Simulation summary

Cu5Cr2O10 in P-1, No. 2 by r²SCAN+U+rVV10 → calculated density 4.91 g/cm^3, decomposition energy (negative if stable) 83 meV per atom
Sc27(CN)N26 in I4mm, No. 107 by DFT (r2SCAN) → calculated density 4.25 g/cm^3, cohesive energy 6.52 eV atom⁻¹, density of states at the Fermi energy 0.087 per eV per atom